Calculated properties

Crystal	Space group	Case	Theory	Result
orthorhombic calcium stannate (100)	Pnma	outermost layer 2 O, subsurface Ca	DFT-r2SCAN	position of filled surface states above the valence band edge 0.75 eV; unoccupied surface-state depth (E$_c$ − E$_{ss}$) 0.27 eV; mean tensile surface stress (τ$_{11}$ + τ$_{22}$)/2 0.5 N/m
cubic IrPS	P2$_1$3	point defect $\mathrm{F_{S}}$, growth conditions giving the lowest defect formation energy	r2SCAN with HSE06 band edges	E$_f$(q = +1, E$_F$ = E$_{VBM}$) 0.56 eV; E$_f$(q = 0, E$_F$ = E$_{VBM}$) 2.53 eV; E$_f$(q = -1, E$_F$ = E$_{VBM}$) 4.80 eV; E$_f$(q = -2, E$_F$ = E$_{VBM}$) 7.73 eV; E$_f$(q = -3, E$_F$ = E$_{VBM}$) 11.02 eV